At the PET-OMat-S+D3(BJ) (machine-learned potential) level, YAgTe2 [P2/m] shows an isotropic shear modulus μ (Hill approximation) of 14.90 GPa, a Hill-averaged Young's modulus of 39.60 GPa, a ν_VRH of 0.329, a longitudinal sound velocity vl (polycrystalline) of 3.059 km s⁻¹, a S-wave velocity of the polycrystalline material of 1.544 km s⁻¹ and an elastic Debye temperature θD of 165.8 K.
At the PBEsol level, CdZn6S7 [R3m] shows an isotropic shear modulus μ (Hill approximation) of 30.91 GPa, a Hill-averaged Young's modulus of 81.58 GPa, an elastic stiffness constant C11 of 123.1 GPa, an elastic stiffness constant C12 of 52.90 GPa and an elastic stiffness constant C13 of 46.71 GPa.
At the Stillinger-Weber (force field) level, Cd4HgZnSe6 [P3m1] shows an isotropic shear modulus μ (Hill approximation) of 28.18 GPa, a Hill-averaged Young's modulus of 72.29 GPa, an elastic stiffness constant C11 of 98.77 GPa, an elastic stiffness constant C12 of 38.10 GPa, an elastic stiffness constant C13 of 32.58 GPa and an elastic stiffness constant C33 of 94.99 GPa.
According to EAM (force field), NiCu2Al [P4/mmm] has an isotropic shear modulus μ (Hill approximation) of 20.41 GPa, a Hill-averaged Young's modulus of 56.21 GPa, an elastic stiffness constant C11 of 87.34 GPa, an elastic stiffness constant C12 of 68.93 GPa, an elastic stiffness constant C13 of 71.45 GPa and an elastic stiffness constant C33 of 85.18 GPa.
According to PET-MAD-S 1.6 (machine-learned potential), CaMgPd2Zn [I-4m2] has an isotropic shear modulus μ (Hill approximation) of 23.23 GPa, a Hill-averaged Young's modulus of 62.78 GPa, an elastic stiffness constant C11 of 83.69 GPa, an elastic stiffness constant C12 of 54.63 GPa, an elastic stiffness constant C13 of 62.70 GPa and an elastic stiffness constant C33 of 124.4 GPa.
At the LDA level, Ge2Sn3 [R3m] shows an isotropic shear modulus μ (Hill approximation) of 31.58 GPa, a Hill-averaged Young's modulus of 78.95 GPa, an elastic stiffness constant C11 of 96.83 GPa, an elastic stiffness constant C12 of 32.83 GPa, an elastic stiffness constant C13 of 27.32 GPa and an elastic stiffness constant C33 of 104.7 GPa.
At the PET-MAD-S 1.6 (machine-learned potential) level, KHg2AlS4 [I222] shows an isotropic shear modulus μ (Hill approximation) of 13.32 GPa, a Hill-averaged Young's modulus of 34.06 GPa, a ν_VRH of 0.279, a longitudinal sound velocity vl (polycrystalline) of 3.027 km s⁻¹, a S-wave velocity of the polycrystalline material of 1.677 km s⁻¹ and an elastic Debye temperature θD of 187.5 K.
According to r2SCAN, Cs2Ag2ZrS3Se [P1] has an isotropic shear modulus μ (Hill approximation) of 13.58 GPa, a Hill-averaged Young's modulus of 34.31 GPa, a ν_VRH of 0.263, a longitudinal sound velocity vl (polycrystalline) of 3.044 km s⁻¹ and a S-wave velocity of the polycrystalline material of 1.726 km s⁻¹.